Computed values

| Crystal | System | Method | Remark | Highest potential energy of any trajectory frame, referenced to the ideal crystal [eV] |
|---|---|---|---|---|
| diantimony tritelluride | PKA on the Sb sublattice, tetradymite structure, 6 bonded Te neighbours, 140-atom simulation cell, 0 K, lattice from r2SCAN+rVV10, PKA velocity along [-0.07 1 -0.93 -0.04], misaligned 44° from the nearest bond direction, straight-line closest approach 2.0 Å to the Sb atom 3.8 Å downstream, single MD trajectory after a 9.95 eV recoil | RPBE on r²SCAN geometries | not checked against measurements | 6.65 |